Calculated properties

At the HSE level, Cl2O7Sm2Ta2 [No. 12] shows an electronic permittivity of 4.26, a refractive index of 2.07, a birefringence of 0.058, a reflectance below the gap of 0.121 and an electronic polarisability of 23.4 Å³ per formula unit.
At the HSE level, Ba2SSe3 [No. 1] shows an electronic permittivity of 5.61, a refractive index of 2.37, a birefringence of 0.743, a reflectance below the gap of 0.165 and an electronic polarisability of 27.8 Å³ per formula unit.
At the r²SCAN level, Ho(OH)3 [P63/m] shows an electronic permittivity of 3.15, a refractive index of 1.77, a birefringence of 0.054, a reflectance below the gap of 0.078, an electronic polarisability of 5.86 Å³ per formula unit and a highest polar longitudinal frequency of 3803 cm-1.
At the r2SCAN and HSE06 level, Cu2F6Sr [No. 12] shows an electronic permittivity of 2.17, an ionic permittivity of 4.64, a refractive index of 1.47, a birefringence of 0.067, a reflectance below the gap of 0.036 and an electronic polarisability of 8.60 Å³ per formula unit.
According to r2SCAN and HSE06, praseodymium cuprate [No. 64] has an electronic permittivity of 4.75, an ionic permittivity of 39.8, a refractive index of 2.18, a birefringence of 0.046, a reflectance below the gap of 0.137 and an electronic polarisability of 12.4 Å³ per formula unit.
At the r2SCAN and r2SCAN+rVV10 level, AsGaInP [No. 160] shows an electronic permittivity of 11.2, an ionic permittivity of 2.72, a refractive index of 3.35, a birefringence of 0.032, a reflectance below the gap of 0.292 and an electronic polarisability of 17.7 Å³ per formula unit.
Measurements on LaPO4 (P21/c) find a refractive index of 1.787 (monazite, at 589 nm, middle principal value). According to r²SCAN, monazite lanthanum orthophosphate has an electronic permittivity of 3.34, an ionic permittivity of 8.70, a refractive index of 1.83, a birefringence of 0.059, a reflectance below the gap of 0.086 and an electronic polarisability of 8.08 Å³ per formula unit.
Measurements on La2Si2O7 (phase not stated) find a refractive index of 1.752 (at 589 nm, least principal value). According to HSE, H-type lanthanum pyrosilicate has an electronic permittivity of 3.24, a refractive index of 1.80, a birefringence of 0.032, a reflectance below the gap of 0.082 and an electronic polarisability of 15.2 Å³ per formula unit.
At the r2SCAN and r2SCAN+rVV10 level, Ag4HfSe4 [No. 121] shows an electronic permittivity of 6.66, an ionic permittivity of 2.09, a refractive index of 2.58, a birefringence of 0.047, a reflectance below the gap of 0.195 and an electronic polarisability of 35.7 Å³ per formula unit.
According to HSE, MoSeS [P-3m1] has an electronic permittivity of 11.9, a refractive index of 3.45, a birefringence of 1.488, a reflectance below the gap of 0.303 and an electronic polarisability of 11.0 Å³ per formula unit.
According to r2SCAN+U and HSE06, dittmarite-type KNiPO4·H2O has an electronic permittivity of 2.64, an ionic permittivity of 4.41, a refractive index of 1.63, a birefringence of 0.057, a reflectance below the gap of 0.057 and an electronic polarisability of 9.08 Å³ per formula unit.
According to HSE, Ba3C3CoN3 [No. 176] has an electronic permittivity of 6.07, a refractive index of 2.46, a birefringence of 0.186, a reflectance below the gap of 0.178 and an electronic polarisability of 30.8 Å³ per formula unit.
According to r²SCAN, alpha-BaCu2S2 has an electronic permittivity of 7.94, an ionic permittivity of 8.41, a refractive index of 2.82, a birefringence of 0.200, a reflectance below the gap of 0.227 and an electronic polarisability of 16.1 Å³ per formula unit.
According to HSE, F6GaRu [No. 148] has an electronic permittivity of 2.59, a refractive index of 1.61, a birefringence of 0.017, a reflectance below the gap of 0.054 and an electronic polarisability of 7.85 Å³ per formula unit.
According to r2SCAN+U and HSE06, Zn2VO4 [P4122] (remark: has imaginary modes) has an electronic permittivity of 4.70, a refractive index of 2.17, a birefringence of 0.041, a reflectance below the gap of 0.136, an electronic polarisability of 9.74 Å³ per formula unit and a highest polar longitudinal frequency of 733 cm-1.
According to PBEsol+U, Ba3O5TeYb2 [No. 123] (remark: has imaginary modes) has an electronic permittivity of 5.34, a refractive index of 2.31, a birefringence of 0.005, a reflectance below the gap of 0.157, an electronic polarisability of 30.9 Å³ per formula unit and a highest polar longitudinal frequency of 728 cm-1.
According to HSE, AlF6Ru [No. 148] has an electronic permittivity of 2.42, a refractive index of 1.56, a birefringence of 0.008, a reflectance below the gap of 0.047 and an electronic polarisability of 7.01 Å³ per formula unit.
At the r2SCAN+U and HSE06 level, F6MoV [No. 225] (remark: has imaginary modes) shows an electronic permittivity of 2.37, a refractive index of 1.54, a birefringence of 0.000, a reflectance below the gap of 0.045, an electronic polarisability of 9.51 Å³ per formula unit and a highest polar longitudinal frequency of 688 cm-1.
At the HSE level, BiOSe2Y [No. 129] shows an electronic permittivity of 14.1, a refractive index of 3.76, a birefringence of 1.500, a reflectance below the gap of 0.336 and an electronic polarisability of 22.7 Å³ per formula unit.
At the r²SCAN level, NbO5V [No. 62] (remark: has imaginary modes) shows an electronic permittivity of 4.83, a refractive index of 2.20, a birefringence of 0.043, a reflectance below the gap of 0.140, an electronic polarisability of 15.5 Å³ per formula unit and a highest polar longitudinal frequency of 1048 cm-1.
When BeF2 (amorphous) is measured, the refractive index is 1.3 (at 1-1.5 um wavelength). At the r²SCAN level, BeF2 [P6222] (remark: has imaginary modes) shows an electronic permittivity of 1.71, a refractive index of 1.31, a birefringence of 0.002, a reflectance below the gap of 0.018, an electronic polarisability of 1.67 Å³ per formula unit and a highest polar longitudinal frequency of 987 cm-1.
At the r2SCAN+U level, La2CoGaO6 [R-3] shows an electronic permittivity of 5.53, an ionic permittivity of 19.0, a refractive index of 2.35, a birefringence of 0.045, a reflectance below the gap of 0.163 and an electronic polarisability of 16.3 Å³ per formula unit.
According to HSE, Tl2Nb3Br9 [C2/m] has an electronic permittivity of 5.37, a refractive index of 2.32, a birefringence of 0.010, a reflectance below the gap of 0.158 and an electronic polarisability of 56.8 Å³ per formula unit.
At the HSE level, AgTaF6 [P42/mcm] shows an electronic permittivity of 2.34, a refractive index of 1.53, a birefringence of 0.004, a reflectance below the gap of 0.044 and an electronic polarisability of 8.65 Å³ per formula unit.
According to r2SCAN and r2SCAN+rVV10, F8I2Pb5 [No. 160] (remark: has imaginary modes) has an electronic permittivity of 4.42, a refractive index of 2.10, a birefringence of 0.034, a reflectance below the gap of 0.126, an electronic polarisability of 37.9 Å³ per formula unit and a highest polar longitudinal frequency of 402 cm-1.
At the HSE level, Ba3Gd4O9 [No. 155] shows an electronic permittivity of 3.78, a refractive index of 1.94, a birefringence of 0.013, a reflectance below the gap of 0.103 and an electronic polarisability of 32.5 Å³ per formula unit.
At the HSE level, Ba2BiNbO6 [R-3] shows an electronic permittivity of 5.11, a refractive index of 2.26, a birefringence of 0.018, a reflectance below the gap of 0.149 and an electronic polarisability of 21.8 Å³ per formula unit.
At the HSE level, BiOSe [No. 139] shows an electronic permittivity of 9.77, a refractive index of 3.12, a birefringence of 0.268, a reflectance below the gap of 0.265 and an electronic polarisability of 11.0 Å³ per formula unit.
At the HSE level, CuO6TeZn2 [No. 14] shows an electronic permittivity of 4.18, a refractive index of 2.04, a birefringence of 0.098, a reflectance below the gap of 0.118 and an electronic polarisability of 13.2 Å³ per formula unit.
According to r²SCAN, BCsO11P2Zn4 [No. 11] has an electronic permittivity of 2.60, an ionic permittivity of 3.92, a refractive index of 1.61, a birefringence of 0.043, a reflectance below the gap of 0.055 and an electronic polarisability of 23.2 Å³ per formula unit.
At the r²SCAN level, GaLa2N3 [No. 15] shows an electronic permittivity of 7.66, an ionic permittivity of 30.2, a refractive index of 2.77, a birefringence of 0.155, a reflectance below the gap of 0.220 and an electronic polarisability of 15.4 Å³ per formula unit.
According to r²SCAN, O12Ti3W2 [No. 60] has an electronic permittivity of 4.55, an ionic permittivity of 21.4, a refractive index of 2.13, a birefringence of 0.062, a reflectance below the gap of 0.131 and an electronic polarisability of 36.1 Å³ per formula unit.